Computed values

Compound	Symmetry	Method	Highest phonon energy [meV]
Mg4Ir7As6	No. 229	DFT (r2SCAN)	37
YRh3B2	No. 191	DFT (r2SCAN)	84